[r2SCAN meta-GGA] an O vacancy with added F near the interface of orthorhombic Hf0.5Zr0.5O2(100) on amorphous SiO2, 1.8 Å into the orthorhombic Hf0.5Zr0.5O2 from interface 2 (remark: one site in one model; not checked against measurements): binding energy (positive if bound) relative to interstitial F 3.5 Å into the orthorhombic Hf0.5Zr0.5O2 (Fermi level at the VBM of orthorhombic Hf0.5Zr0.5O2) = 3.37 eV, binding energy (positive if bound) relative to interstitial F 3.5 Å into the orthorhombic Hf0.5Zr0.5O2 (Fermi level at mid-gap of orthorhombic Hf0.5Zr0.5O2) = 3.37 eV, binding energy (positive if bound) relative to interstitial F 3.5 Å into the orthorhombic Hf0.5Zr0.5O2 (Fermi level at the CBM of orthorhombic Hf0.5Zr0.5O2) = 0.15 eV